Simulation summary

Formula & Symmetry & System & Functional & Remark & Work function φ [eV] \\
\hline
CaCo4Sn6 & - & (001) film, about 9 Å thick (on the ordered crystal's own axes), with Pb for the outermost Sn & DFT-HSE06 & doubtful: this k-mesh is coarse for a metal & 4.22 \\
palladium tetrafluoride (PdF$_{4}$) & - & free-standing 2D crystal & DFT (LDA) & - & 9.46 \\
tetragonal ErPd2Si2 & I4/mmm & (100) surface, thickness t = 8.2 Å & DFT-PBEsol & - & 4.24 \\
CaInN & - & slab model of the (100) surface, thickness ≈ 11 Å, indices referred to the ordered cell, Hg substituted for the outermost In & HISS & - & 3.66 \\
YZrCu$_{2}$Ga$_{2}$ (11$\bar{2}$0) surface & P$\bar{6}$m2, no. 187 & 6.4 Å slab & optB88-vdW & - & 4.00 \\
Ge$_{4}$SSe$_{2}$Te & - & P replacing Se ($\mathrm{P_{Se}}$) (site 1 of 2) in a sheet, substituted fraction x = 1/8 & DFT-PBEsol & - & 4.55 \\
ScPd2In7 & I4/mmm & (100) surface, 6.8 Å film & DFT-HSE06 & - & 4.21 \\
AuAg$_{4}$ (001) surface & I4/mmm, no. 139 & 10.3 Å slab & r2SCAN+SOC & doubtful & 4.11 \\